Computed values

half-Heusler ErNiSb; PET-OMat-S (machine-learned potential); E<sub>f</sub>: -0.9 eV/atom
ScCu2Si (Cmcm); HSE06 (remark: doubtful: it includes the strain energy of another functional's geometry); E<sub>f</sub>: -0.5 eV/atom
Pd<sub>6</sub>AgBi (#123); PET-OMat-S (machine-learned potential); E<sub>f</sub>: -0.2 eV/atom
coesite (SiO2) (C2/c); PBEsol; E<sub>f</sub>: -2.9 eV/atom [measured: formation enthalpy = -907.6 kJ/mol, or -3.136 eV/atom (coesite, 298 K, assessed for consistency with phase equilibria)]
Ta<sub>2</sub>BP (#194); vdW-DF2 (remark: doubtful: it includes the strain energy of another functional's geometry); E<sub>f</sub>: -0.7 eV/atom
Y<sub>2</sub>Pd<sub>6</sub>Sb<sub>3</sub> (#189); r2SCAN+SOC; E<sub>f</sub>: -0.7 eV/atom
VIrCuGa (#216); optB88-vdW (remark: doubtful: it includes the strain energy of another functional's geometry); E<sub>f</sub>: -0.2 eV/atom
CaScPt<sub>2</sub>Al (#119); r2SCAN; E<sub>f</sub>: -1.1 eV/atom
WMoS<sub>2</sub>Te<sub>2</sub> (#6), ultrathin sheet, 1 layer; PET-OMAD-S (machine-learned potential) (remark: doubtful: it includes the strain energy of another functional's geometry); E<sub>f</sub>: -0.5 eV/atom
Zr<sub>3</sub>Ti<sub>3</sub>Sn<sub>2</sub>Pb (#189); LAK (remark: doubtful: it includes the strain energy of another functional's geometry); E<sub>f</sub>: -0.3 eV/atom
AuSbTe (#15); r2SCAN; E<sub>f</sub>: -0.1 eV/atom
RuInO<sub>4</sub> (#13); MACE-MPA-0 (machine-learned potential) (remark: not the ground state); E<sub>f</sub>: -1.3 eV/atom
Rb<sub>2</sub>SnBr<sub>2</sub>Cl<sub>4</sub> (#139); PET-OMat-S+D3(BJ) (machine-learned potential); E<sub>f</sub>: -1.7 eV/atom
orthorhombic HgO; RPA@r2SCAN; E<sub>f</sub>: -0.4 eV/atom [measured: formation enthalpy = -21.62 kcal/mol (yellow form)]
Hf<sub>5</sub>Ru<sub>4</sub>Ni (#123); MACE-MPA-0 (machine-learned potential); E<sub>f</sub>: -0.7 eV/atom
Ti2CoCu3Al2 (Pm); PBEsol; E<sub>f</sub>: -0.2 eV/atom
Ti6Al2O (P-3m1); SCAN+rVV10 (remark: doubtful: it includes the strain energy of another functional's geometry); E<sub>f</sub>: -0.9 eV/atom
Co4Ni4CuRu5 (Pm); SevenNet-0 (machine-learned potential); E<sub>f</sub>: 0.2 eV/atom
AgInP<sub>2</sub>Se<sub>6</sub> (#163), ultrathin sheet, 1 layer; r2SCAN+rVV10 (remark: doubtful: it includes the strain energy of another functional's geometry); E<sub>f</sub>: -0.3 eV/atom
Fr2MgSeS (Ima2); SCAN (remark: doubtful: it includes the strain energy of another functional's geometry); E<sub>f</sub>: -1.4 eV/atom
AuCuIn4 (P4/mmm); HSE06 (remark: doubtful: it includes the strain energy of another functional's geometry); E<sub>f</sub>: -0.2 eV/atom
In<sub>6</sub>AlGa<sub>3</sub>P<sub>4</sub>As<sub>6</sub> (#6); PBEsol; E<sub>f</sub>: -0.2 eV/atom
In<sub>6</sub>AlN<sub>7</sub> (#160); r2SCAN+D3(BJ) (remark: doubtful: it includes the strain energy of another functional's geometry); E<sub>f</sub>: -0.3 eV/atom
YInSe<sub>3</sub> (#11); SevenNet-0 (machine-learned potential); E<sub>f</sub>: -1.2 eV/atom
Cs<sub>2</sub>PoCl<sub>2</sub>Br<sub>4</sub> (#139); HSE06; E<sub>f</sub>: -1.4 eV/atom
Zr<sub>4</sub>SiGeAs<sub>2</sub>Te<sub>4</sub> (#121); BEEF-vdW (remark: doubtful: it includes the strain energy of another functional's geometry); E<sub>f</sub>: -0.8 eV/atom
Ti2V4Co5Ir (Imm2); HSE06 (remark: doubtful: it includes the strain energy of another functional's geometry); E<sub>f</sub>: -0.5 eV/atom
Sc<sub>4</sub>Ni<sub>3</sub>PtSe<sub>14</sub> (#166); PBEsol; E<sub>f</sub>: -0.8 eV/atom
Sc<sub>2</sub>Pd<sub>2</sub>Ga (#71); PBEsol; E<sub>f</sub>: -0.8 eV/atom
HgAl2SnO6 (R-3); TPSS (remark: doubtful: it includes the strain energy of another functional's geometry); E<sub>f</sub>: -2.0 eV/atom
Mg<sub>4</sub>Cu<sub>2</sub>Zn (#166); PBEsol; E<sub>f</sub>: 0.0 eV/atom
CdInAsS (#160); PBEsol; E<sub>f</sub>: -0.4 eV/atom